Calculated properties

At the DFT-r2SCAN level, the (201) surface plane of TiNbRu2 in #65 shows a γ_surf of 2.25 J/m2.

At the DFT-r2SCAN level, the (100) surface plane of half-Heusler ZrNiBi (no spin) shows a γ_surf of 1.02 J/m2.

According to DFT-r2SCAN, the (100) surface plane of Mg2Ti3O8 in #1 has a γ_surf of 1.39 J/m2.

According to DFT-r2SCAN, the (111) surface plane of Li2MgAg in #225 has a γ_surf of 0.69 J/m2.